## HfVO4 in I-4m2, -3% biaxial strain in the (001) plane, other dimensions held
PET-OMat-S (machine-learned potential) results
strain energy E<sub>s</sub>: 33.70 meV/atom
direction-averaged in-plane stress σ<sub>ip</sub> (positive for tension): -15.61 GPa